Computed values

the W-Fe-Ni compound WFe2Ni (I4/mmm) was studied in PET-OMat-S (machine-learned potential), where its isotropic shear modulus μ (Hill approximation) equals 86.84 GPa, its Young's modulus (Voigt–Reuss–Hill average) equals 224.4 GPa, its C11 equals 253.4 GPa, its C12 equals 171.8 GPa, its C13 equals 139.9 GPa and its C33 equals 222.6 GPa.
Within SevenNet-l3i5 (machine-learned potential), AuIrO2 (P63/mmc) is found to have an isotropic shear modulus μ (Hill approximation) of 34.15 GPa, a Young's modulus (Voigt–Reuss–Hill average) of 96.91 GPa, a C11 of 259.6 GPa, a C12 of 191.8 GPa, a C13 of 162.9 GPa and a C33 of 244.1 GPa.
the Ca-Y-Pt-Au compound CaY2Pt2Au (I4mm) was studied in PET-MAD-S 1.6 (machine-learned potential), where its isotropic shear modulus μ (Hill approximation) equals 32.21 GPa, its Young's modulus (Voigt–Reuss–Hill average) equals 84.38 GPa, its highest Γ-point phonon frequency of the simulation cell equals 202.9 1/cm, its ΔH_mix relative to CaY2Au3 (P4/mmm) and CaY2Pt3 (P4/mmm) equals -1.416 meV per atom, its Hill-averaged Poisson ratio equals 0.310 and its aggregate compressional wave velocity VP equals 3.399 km/s.
Within MACE-MPA-0 (machine-learned potential), calcium tantalum nitride (Ca3TaN3) (Cmcm) is found to have an isotropic shear modulus μ (Hill approximation) of 42.88 GPa, a Young's modulus (Voigt–Reuss–Hill average) of 109.2 GPa, a Hill-averaged Poisson ratio of 0.274, an aggregate compressional wave velocity VP of 5.366 km/s, a polycrystalline shear wave velocity of 2.996 km/s and a Debye temperature from elastic constants of 385.9 K.
Hg3ZnSeSTe2 (Amm2) was studied in Stillinger-Weber (force field), where its isotropic shear modulus μ (Hill approximation) equals 18.46 GPa, its Young's modulus (Voigt–Reuss–Hill average) equals 49.68 GPa, its highest Γ-point phonon frequency of the simulation cell equals 334.4 1/cm, its ΔH_mix relative to Hg3ZnSe2Te2 (Amm2) and Hg3ZnS2Te2 (Amm2) equals -1.654 meV per atom, its Hill-averaged Poisson ratio equals 0.345 and its aggregate compressional wave velocity VP equals 3.226 km/s.
Within SevenNet-l3i5 (machine-learned potential), ordered ZnSnAs0.5Sb0.5Bi (P1) is found to have an isotropic shear modulus μ (Hill approximation) of 10.06 GPa, a Young's modulus (Voigt–Reuss–Hill average) of 27.75 GPa, a highest Γ-point phonon frequency of the simulation cell of 198.6 1/cm, a ΔH_mix relative to Zn2Sn2AsSb3 (C2) and Zn2Sn2AsBi3 (C2) of 4.772 meV per atom, a Hill-averaged Poisson ratio of 0.379 and an aggregate compressional wave velocity VP of 2.865 km/s.
scheelite-type CaMoO4 (I41/a) was studied in PBEsol, where its isotropic shear modulus μ (Hill approximation) equals 36.53 GPa, its Young's modulus (Voigt–Reuss–Hill average) equals 95.44 GPa, its C11 equals 144.5 GPa, its C12 equals 65.41 GPa and its C13 equals 49.21 GPa. Measurements on it find a shear modulus of 40 GPa, a Young's modulus of 103 GPa, a C11 of 144 GPa (powellite, single crystal, 298 K), a C12 of 68.61 GPa (single crystal) and a C13 of 46.6 GPa (tetragonal, single crystal, 298 K).
Within MACE-MPA-0 (machine-learned potential), aluminium monoxycarbide (P-4m2) is found to have an isotropic shear modulus μ (Hill approximation) of 92.76 GPa, a Young's modulus (Voigt–Reuss–Hill average) of 236.2 GPa, a C11 of 346.2 GPa, a C12 of 89.39 GPa, a C13 of 122.4 GPa and a C33 of 223.4 GPa.
Within PET-OMAD-S (machine-learned potential), InCu2BSe4 (I-4) is found to have an isotropic shear modulus μ (Hill approximation) of 29.90 GPa, a Young's modulus (Voigt–Reuss–Hill average) of 79.06 GPa, a C11 of 99.14 GPa, a C12 of 59.67 GPa, a C13 of 61.27 GPa and a C33 of 103.1 GPa.
ZnAg2SiSe4 (Pc) was studied in PET-OMAD-S (machine-learned potential), where its isotropic shear modulus μ (Hill approximation) equals 16.67 GPa, its Young's modulus (Voigt–Reuss–Hill average) equals 45.62 GPa, its highest Γ-point phonon frequency of the simulation cell equals 406.8 1/cm, its Hill-averaged Poisson ratio equals 0.368, its aggregate compressional wave velocity VP equals 3.804 km/s and its polycrystalline shear wave velocity equals 1.738 km/s.
Within PET-OMat-S (machine-learned potential), TiMoCu (P4/nmm) is found to have an isotropic shear modulus μ (Hill approximation) of 75.91 GPa, a Young's modulus (Voigt–Reuss–Hill average) of 197.6 GPa, a C11 of 262.4 GPa, a C12 of 136.7 GPa, a C13 of 107.2 GPa and a C33 of 268.5 GPa.
Within MACE-MPA-0 (machine-learned potential), Zn4Hg2SeTe5 (P3m1) is found to have an isotropic shear modulus μ (Hill approximation) of 18.04 GPa, a Young's modulus (Voigt–Reuss–Hill average) of 47.44 GPa, a C11 of 67.41 GPa, a C12 of 34.29 GPa, a C13 of 25.01 GPa and a C33 of 81.39 GPa.